Simulation summary

| Formula | Space group | System | Theory | Remark | Change in relaxed ideal work of fracture per V atom (energy at the new surface minus that in the bulk, negative if embrittling) [eV] | Relative change in relaxed cleavage energy compared with the pristine crystal [%] | Relaxed work of separation W_sep (both surfaces combined) [J/m2] |
|---|---|---|---|---|---|---|---|
| TiN | Fm3̄m | (100) cleavage through a layer of substitutional V on Ti sites, 2.79 V per nm² or 1 per 4 primitive cells of the plane, neutral cell, cut between atomic planes 2.12 Å apart, with Ti and N outermost on both sides | r²SCAN | not checked against measurements | 0.14 | 2.1 | 3.02 |